[LC-ωPBE] Pr3Ga3Ge2O10S3 (No. 190), on the r2SCAN structure (remark: 4f levels left out): calculated energy gap = 9.89 eV
[vdW-DF3-opt2] perite (PbBiO2Cl): formation enthalpy = -1.44 eV per atom